Compound; Symmetry; Case; Functional; Heat of solution of O on N's site [eV]; Heat of solution of O on N's site at saturation [eV]; Change of volume by one atom of O on N's site [Å³]
Re₃N; P6₃/mmc, no. 194; oxygen dissolved at low concentration; DFT (r2SCAN); -1.16; 1.31; 3.0
Sc2GaN; P63/mmc; dilute O solute; DFT (r2SCAN); -5.91; 0.60; -1.0
CePmN₂; Fd3̄m, no. 227; oxygen dissolved at low concentration; DFT (r2SCAN); -6.53; 0.02; -0.1
Sc₄HfN₃; P6₃/mmc, no. 194; oxygen dissolved at low concentration; DFT (r2SCAN); -7.69; -0.68; -0.4
Er₃WN₃; P4/nmm, no. 129; oxygen dissolved at low concentration; DFT (r2SCAN); -7.30; -0.19; -2.4
Ti₂W₃N₅; Ama2, no. 40; oxygen dissolved at low concentration; DFT (r2SCAN); -1.31; 2.22; 0.8
Sc₂ZrN₃; P6₃/mmc, no. 194; oxygen dissolved at low concentration; DFT (r2SCAN); -6.84; -0.63; -0.8
Zr₃₇N₃₈; R3̄, no. 148; oxygen dissolved at low concentration; DFT (r2SCAN); -2.96; 1.26; -0.2
Ti₅N₆; C2/m, no. 12; oxygen dissolved at low concentration; DFT (r2SCAN); -2.65; 0.35; 0.4
Zr5N6; C2/m; dilute O solute; DFT (r2SCAN); -3.35; 0.86; -0.4
YHfN₂; R3̄m, no. 166; oxygen dissolved at low concentration; DFT (r2SCAN); -5.51; 0.86; -0.2
CeSmN₂; R3̄m, no. 166; oxygen dissolved at low concentration; DFT (PBEsol); -6.25; -0.06; -2.1